Cs3Y2Br9 [R-3c]; r²SCAN+rVV10; mean force-constant self-term for Cs: 17 N/m; mean force-constant self-term for Y: 155 N/m; mean force-constant self-term for Br: 54 N/m